Simulation summary

Within transition-state theory on optB88-vdW//r2SCAN+rVV10, the reaction HfCl4 → HfCl3* + Cl* at a full inhibitor layer of 1,3-dimethylimidazol-2-ylidene (bound by IMe → C5H7N2* + ½ H2; 3.8 per nm²) on bare Ru(0001) (1.57 nm² cell, gas at 10 Pa) (remark: not checked against measurements; an unconfirmed saddle; the product can fall back, so it assumes a further step that takes 1 s; with estimated vibrations) is found to have a log10 of the net rate per site in s⁻¹ at 150 °C, ignoring competing reactions of -23.7, a log10 of the net rate per site in s⁻¹ at 250 °C, ignoring competing reactions of -21.7 and a log10 of the net rate per site in s⁻¹ at 350 °C, ignoring competing reactions of -20.3.
The reaction O-H* + Ru(EtCp)2 → O-Ru(EtCp)* + EtCpH (Ru(EtCp)2 = bis(ethylcyclopentadienyl)ruthenium) at a full inhibitor layer of trimethoxy(propyl)silane (bound by Si(nPr)(OMe)3 + H* → SiC5H13O2* + CH4O; 2.5 per nm²) on amorphous HfO2 with 6.7 OH per nm² (1.19 nm² cell, gas at 10 Pa) was studied in transition-state theory on optB88-vdW//r2SCAN+rVV10 (remark: not checked against measurements; from a constrained structure, not a true saddle; one patch of a glass that a learned potential made; the final products' energy is unknown; with estimated vibrations), where its log10 of the net rate per site in s⁻¹ at 150 °C, ignoring competing reactions equals -43.6, its log10 of the net rate per site in s⁻¹ at 250 °C, ignoring competing reactions equals -35.7 and its log10 of the net rate per site in s⁻¹ at 350 °C, ignoring competing reactions equals -30.2.
Within transition-state theory on r2SCAN+rVV10, the reaction O-H* + RuCpEt(CO)2 → O-RuEt(CO)2* + CpH (RuCpEt(CO)2 = dicarbonyl(cyclopentadienyl)(ethyl)ruthenium) on amorphous SiO<sub>2</sub> with 4.1×10¹⁴ OH/cm² (at a gas pressure of 10 Pa, in a 1.45 nm² simulation cell) (remark: this method missed its lab check on sticking probabilities; one patch of a glass that a learned potential made; the adsorbed and transition states count from slightly different forms of the surface; the reference surface relaxed to a lower form; the slab has a lower form; with estimated vibrations) is found to have a log10 of the net rate per site in s⁻¹ at 150 °C, ignoring competing reactions of -11.0, a log10 of the net rate per site in s⁻¹ at 250 °C, ignoring competing reactions of -8.7, a log10 of the net rate per site in s⁻¹ at 350 °C, ignoring competing reactions of -7.0 and a log10 of the net rate per site in s⁻¹ at 450 °C, ignoring competing reactions of -5.9.
Within transition-state theory on rev-vdW-DF2//r2SCAN+rVV10, the reaction O-H* + CoCp2 → O-Co(C5H5)* + CpH (CoCp2 = bis(cyclopentadienyl)cobalt) on amorphous Al2O3 with 7.2 OH per nm² (1.11 nm² cell, gas at 10 Pa) (remark: this method missed its lab check on sticking probabilities; a spin crossing wasn't calculated; its electronic state is in doubt; one patch of a glass that a learned potential made; the slab has a lower form) is found to have a log10 of the net rate per site in s⁻¹ at 150 °C, ignoring competing reactions of -13.1, a log10 of the net rate per site in s⁻¹ at 250 °C, ignoring competing reactions of -9.9, a log10 of the net rate per site in s⁻¹ at 350 °C, ignoring competing reactions of -7.7 and a log10 of the net rate per site in s⁻¹ at 450 °C, ignoring competing reactions of -6.1.
Within transition-state theory on optB88-vdW//r2SCAN+rVV10, the reaction WF6 → WF5* + F* at a full inhibitor layer of acetic acid (bound by AcOH + NH2* → C2H3O2* + NH3; 4.3 per nm²), less one molecule per cell, on amorphous Si<sub>3</sub>N<sub>4</sub> with surface densities of 4.3 NH<sub>2</sub> and 4.3 NH per nm² (at a gas pressure of 10 Pa, in a 1.16 nm² simulation cell) (remark: not checked against measurements; its edge-sharing tetrahedra may be unusually reactive; one patch of a glass that a learned potential made; the product can fall back, so it assumes a further step that takes 1 s; the slab has a lower form; with estimated vibrations) is found to have a log10 of the net rate per site in s⁻¹ at 250 °C, ignoring competing reactions of -2.8, a log10 of the net rate per site in s⁻¹ at 400 °C, ignoring competing reactions of -4.9 and a log10 of the net rate per site in s⁻¹ at 550 °C, ignoring competing reactions of -6.2.
Within transition-state theory on optB88-vdW//r2SCAN+rVV10, the reaction [C4H11O3Si]* + Mo(CO)6 → [C4H11O3Si]Mo(CO)5* + CO at a full inhibitor layer of butyltrihydroxysilane (bound by Si(nBu)(OH)3 → SiC4H11O3* + ½ H2; 5.4 per nm²) on bare tungsten(110) (at a gas pressure of 10 Pa, in a 1.48 nm² simulation cell) (remark: not checked against measurements; from a constrained structure, not a true saddle; the final products' energy is unknown; with estimated vibrations) is found to have a log10 of the net rate per site in s⁻¹ at 150 °C, ignoring competing reactions of -49.6, a log10 of the net rate per site in s⁻¹ at 250 °C, ignoring competing reactions of -40.6 and a log10 of the net rate per site in s⁻¹ at 350 °C, ignoring competing reactions of -34.5.
Within transition-state theory on r2SCAN+rVV10, the reaction MoO2Cl2 → MoO2Cl2* (between the inhibitors) at a full inhibitor layer of ethanol (bound by EtOH → C2H5O* + ½ H2; 5.9 per nm²) on bare molybdenum(110) (at a gas pressure of 10 Pa, in a 1.54 nm² simulation cell) (remark: not checked against measurements; from a constrained structure, not a true saddle; the adsorbed precursor is ionized, so this holds only at about one per cell; the inhibitors move aside, over an unknown barrier; the top may be a constrained point on the way into the layer; with estimated vibrations) is found to have a log10 of the net rate per site in s⁻¹ at 250 °C, ignoring competing reactions of 4.2, a log10 of the net rate per site in s⁻¹ at 400 °C, ignoring competing reactions of 4.1 and a log10 of the net rate per site in s⁻¹ at 550 °C, ignoring competing reactions of 3.9.
Within transition-state theory on rev-vdW-DF2//r2SCAN+rVV10, the reaction Hf(NMe2)4 → Hf(NMe2)3* + NMe2* (Hf(NMe2)4 = tetrakis(dimethylamido)hafnium) at a full inhibitor layer of aniline (bound by aniline → C6H6N* + ½ H2; 4.3 per nm²), less one molecule per cell, on NiAl (110), bare (at a gas pressure of 10 Pa, in a 0.92 nm² simulation cell) (remark: not checked against measurements; a structure isn't fully relaxed; a surface atom is drawn up, over an unknown barrier; crowded by its periodic images; from a constrained structure, not a true saddle; the final products' energy is unknown; with estimated vibrations) is found to have a log10 of the net rate per site in s⁻¹ at 150 °C, ignoring competing reactions of -31.2, a log10 of the net rate per site in s⁻¹ at 250 °C, ignoring competing reactions of -26.5 and a log10 of the net rate per site in s⁻¹ at 350 °C, ignoring competing reactions of -23.3.